compound; space group; system; theory; result
TaNb2P3; #187; neutral missing P atom (next to 3 Nb and 3 Ta), 24-atom host supercell; DFT (PBE); DOS within ~0.4 eV of EF 0.407 states/eV per atom
WMoS2Se2; Cm; sheet, 2 layers; DFT-LDA; harmonic mean of the directional hole effective masses 1.373 mₑ